DFT results

tetragonal YSi<sub>2</sub>(101) on Bi<sub>2</sub>Te<sub>3</sub>(0001) by r2SCAN+rVV10 (remark: this method failed a lab check: work of separation) => work of separation 0.87 J/m²
Zr(10-10) on 4H SiC(11-20) by r2SCAN+rVV10 (remark: this method failed a lab check: work of separation) => work of separation 4.22 J/m²
WSe<sub>2</sub>(0001) on Na<sub>2</sub>S<sub>5</sub>(110) by r2SCAN+rVV10 => work of separation 0.20 J/m², shortest distance across 3.03 Å, interface dipole 0.21 eV
R-3m B13C2(01-12) on F-43m ZnS(110) by r2SCAN+rVV10 (remark: this method failed a lab check: work of separation) => work of separation 1.93 J/m²